First-principles data

rev-vdW-DF2 predicts that the band of the N-C stretch of CH2 bonded to C and N (mixed with the N-C stretch of CH3 bonded to N; one mode per cell) at the reacting site before the step O-Hf(NEtMe)(OH)2* + H2O → O-Hf(OH)3* + HNEtMe (earlier: Hf(NEtMe)4 binds at O-H and loses NEtMe as HNEtMe, then H2O replaces the grafted group's NEtMe with OH, releasing HNEtMe (twice)) on α-cristobalite SiO2(101) with 4.9 single silanols per nm² (1.6 nm² cell) has a bond length averaged over the stretching bonds of 1.462 Å.
r2SCAN+rVV10 predicts that the band of the symmetric Ge-H stretch of GeH3 bonded to Sn (one mode per cell) at the reacting site after the step Ge2H6(g) → GeH3* + GeH3* (at the two atoms of one dimer (bare Si and bare Sn)) on otherwise H-passivated Si(001)-(2×1) surface (2.4 nm² per periodic cell) (remark: the product may have lower forms) has a bond length averaged over the stretching bonds of 1.529 Å and a Cartesian spring constant between the bonded atoms along the internuclear axis of 15.8 eV/Å².
rev-vdW-DF2 gives the band of the antisymmetric Si-C stretch of CH3 bonded to Ru and Si (one mode per cell) at the reacting site after the step SiHMe3 → SiMe3* + H* on uncovered (0001) face of ruthenium (1.0 nm² per periodic cell) (remark: the product may have lower forms) a bond length averaged over the stretching bonds of 1.934 Å.